gallium bismide (P2_1/m) by r²SCAN+rVV10 → heat of formation 0.13 eV atom⁻¹
CsScVI6 (P312) by r²SCAN+U+rVV10 → heat of formation -1.25 eV atom⁻¹